Simulation summary

F6PuSc [Fm-3m, cubic] by r2SCAN+U → sizes of spin moments (with spin-orbit coupling, Pu) 4.24 μB, net spin moment (with spin-orbit coupling) 4.85 μB per formula unit
CrSi2V5 [P-4m2, tetragonal] by r²SCAN → density 6.00 g/cm³
Sc3VFe8 [R3m] by r²SCAN → volume 14.2 Å³ per atom
CsSbTe3Zn [Cmcm, orthorhombic] by r2SCAN+rVV10 → interband ε2 (0.5 eV) 18, interband ε2 (0.75 eV) 10, interband ε2 (1 eV) 7.7, interband ε2 (1.25 eV) 2.1, interband ε2 (1.5 eV) 8.1, interband ε2 (2 eV) 4.6
ScFeGa2 [Cmcm] by r²SCAN → nearest neighbours (Fe–Ga) 2.45 Å, nearest neighbours (Sc–Fe) 2.81 Å
CaMg2Pd2Ge2 [R-3m] by r²SCAN → colour CIELAB (L*) 73, colour CIELAB (a*) 13, colour CIELAB (b*) 13, colour CIELAB (C*) 18
Cl4EuNd3O4 [Pmm2, orthorhombic] by HSE06 (remark: 4f levels left out) → calculated band gap 2.86 eV
Mo5NbW2 [I4/mmm, tetragonal] by r²SCAN → bulk modulus 272 GPa
SrAuSi [P213] by r²SCAN → reflectance (450 nm) 42 %, reflectance (550 nm) 43 %, reflectance (633 nm) 46 %, reflectance (650 nm) 47 %
CrLa2N4 [Pnma, orthorhombic] by r²SCAN → electrons per atom (filled shells, La 5d) 1.3, band centre from the valence band top (filled shells, La 5d) -2.48 eV, electrons per atom (filled shells, La 4f) 0.2, band centre from the valence band top (filled shells, La 4f) -1.48 eV, electrons per atom (filled shells, Cr 3d) 4.1, band centre from the valence band top (filled shells, Cr 3d) -3.44 eV
InLa2NiO6 [P2_1/c, monoclinic] by r2SCAN+U → electrons per atom (filled shells, La 5d) 1.1, band centre from the valence band top (filled shells, La 5d) -2.93 eV, electrons per atom (filled shells, La 4f) 0.2, band centre from the valence band top (filled shells, La 4f) -2.11 eV, electrons per atom (filled shells, Ni 3d) 8.0, band centre from the valence band top (filled shells, Ni 3d) -3.55 eV
La2I3Cl3 [P-6] by r2SCAN+rVV10 → mean Bader basin volume (La) 21.0 Å³, mean Bader basin volume (I) 42.4 Å³, mean Bader basin volume (Cl) 26.7 Å³
Ge3Pt4Y2Zn [P-4m2, tetragonal] by r²SCAN → nearest neighbours (Pt–Ge) 2.39 Å, nearest neighbours (Pt–Zn) 2.52 Å, nearest neighbours (Y–Pt) 3.19 Å
Bi4CaLa2Y [P2/m, monoclinic] by r2SCAN+rVV10 → resistivity times mean free path along worst axis 39.4 ×10⁻¹⁶ Ω m²
Ge6Mg4Pt7 [Im-3m, cubic] by r²SCAN → quadrupole coupling size (Ge) 10.4 MHz, highest NQR line (Ge) 1.74 MHz
Li4SrP2 [R-3m] by r²SCAN → mean Bader basin volume (Li) 3.7 Å³, mean Bader basin volume (Sr) 20.0 Å³, mean Bader basin volume (P) 44.8 Å³
Hf3Ni2RhGa3 [P-62m] by r²SCAN → electrons per atom (filled shells, Hf 5d) 3.0, band centre from the Fermi level (filled shells, Hf 5d) -2.62 eV, electrons per atom (filled shells, Ni 3d) 8.8, band centre from the Fermi level (filled shells, Ni 3d) -2.39 eV, electrons per atom (filled shells, Rh 4d) 8.3, band centre from the Fermi level (filled shells, Rh 4d) -2.93 eV
Hf3Ir3Ti2 [P6_3/mcm, hexagonal] by r²SCAN → mean Bader basin volume (Hf) 15.1 Å³, mean Bader basin volume (Ti) 9.8 Å³, mean Bader basin volume (Ir) 24.9 Å³
B3NbRh [Cmcm, orthorhombic] by r²SCAN → plasma frequency 4.21 eV, rms Fermi velocity 5.28 ×10⁵ m/s, resistivity times mean free path 15.5 ×10⁻¹⁶ Ω m², lowest plasma frequency 3.38 eV, highest plasma frequency 4.90 eV, resistivity times mean free path along best axis 11.7 ×10⁻¹⁶ Ω m²
NiSe2O5 [Pbcn] by r2SCAN+U → nearest neighbours (Se–O) 1.67 Å, nearest neighbours (Ni–O) 2.06 Å
CuMg5 [P4/mmm, tetragonal] by r²SCAN → unscreened plasma energy of free electrons 7.52 eV, least unscreened plasma energy over polarisations 7.02 eV, lowest plasmon 11.26 eV, plasmonic quality −ε1/ε2 at 633 nm 2.5, sunlight absorbed by an opaque piece 12 %, daylight through a 10 nm film 24 %
HoI6Tl3 [C2, monoclinic] by r2SCAN+rVV10 → volume 44.0 Å³ per atom
FePRe [Pnma, orthorhombic] by r²SCAN → sunlight absorbed by an opaque piece 42 %, daylight through a 10 nm film 13 %, width of hyperbolic range 0.00 eV, mean interband ε2 from 800 to 2500 nm 30
ScPd4Ga2Al [R-3m] by r²SCAN → formation energy -0.81 eV per atom